formula  symmetry  functional  magnetisation [T]
Cs₂MgPu₂Se₆  C2/m  r2SCAN+rVV10  0.25